RPBE//rev-vdW-DF2 predicts that the reaction RuCl(CO)* → Ru(CO)* + Cl* on Ru/Si-terminated CsCl-type RuSi(110) (remark: this method puts whole depositions too far uphill) has a ΔE of reaction with adsorbates at infinite separation of 0.76 eV. r²SCAN gives a Ta-on-Al substitution in ruthenium monoaluminide (space group Pm3̄m) (chemical potentials bounded by the elemental phases or spontaneous vacancy formation, competing compounds not considered) (remark: not checked against measurements) a dissolution energy of Ta from bulk Ta (Ru-rich) of -1.98 eV and a dissolution energy of Ta from bulk Ta (Al-rich) of -0.56 eV. LC-ωPBE-D3(BJ)/SMD//B3LYP-D4 with no outer waters and a literature proton hydration energy predicts that the aqueous equilibrium [WOF4(H2O)] ⇌ [WOF4(OH)]⁻ + H⁺ (remark: the same calculation in ωB97M-V/SMD missed its lab check; the method's mean absolute error on like measurements is 4.1 log units) has a pKa value at 25 °C of -3.6. rev-vdW-DF2 predicts that SiH₂I₂ adsorbate on NiSi₂(111), Si-terminated has an intramolecular I–Si bond length of the adsorbed species of 2.46 Å and an intramolecular Si–H bond length of the adsorbed species of 1.49 Å.